Calculated properties

- PdSrSi2Ge in C2, monoclinic: TPSS N(E) within ~0.4 eV of E_F 0.330 states/eV per atom
- NiRh2Ti in P4/mmm, tetragonal, neutral Ni antisite on the Rh site, 32-atom supercell, referenced to the pure elements: LDA (remark: doubtful: it includes the strain energy of another functional's geometry) E_f 0.41 eV
- AgCoLa2 in P2_1/m, monoclinic: mBEEF N(E) within ~0.2 eV of E_F 0.694 states/eV per atom
- Sc3RuPt2 in P-3m1, (10-10) surface, 15.8 Å film: optB86b-vdW work function φ 3.74 eV
- W in Pm-3n, cubic: HISS N(E) within ~0.4 eV of E_F 0.230 states/eV per atom
- WTiTaZrC4 in Cm, monoclinic: r²SCAN N(E) within ~0.4 eV of E_F 0.335 states/eV per atom, Hill-averaged shear modulus G_H 206.3 GPa, polycrystalline Young's modulus (Hill) 502.9 GPa, ΔH_mix relative to ZrTi2WC4 (C2/m) and ZrTa2WC4 (C2/m) -14.77 meV atom⁻¹, isotropic Poisson ratio (VRH) 0.219, longitudinal wave velocity of the polycrystalline aggregate 7.445 km/s
- NiRu3Mo2 in Cm, monoclinic: SevenNet-0 (machine-learned potential) average volume per atom 14.0 Å³/atom
- PdFe3Mn2 in C2/m, monoclinic, (010) surface, 5.3 Å thick: GGA-PBEsol (remark: doubtful) surface energy per unit area 2.85 J/m²
- AlAgSiSe4 in I-4, tetragonal, Zn-on-Ag substitution, 1/5 substitution: r2SCAN+rVV10 substitution energy 0.93 eV
- Mg2CdO3 in Cc, (010) surface, 10.1 Å film: r²SCAN EA 3.45 eV
- CdHg2S2Se in Cmc21: Stillinger-Weber (force field) average volume per atom 26.0 Å³/atom
- Co2MnTa in Fm-3m, cubic: GGA-PBEsol N(E) within ~0.4 eV of E_F 0.761 states/eV per atom, spin polarization near E_F 17.23 %, maximum local spin moment 3.266 μB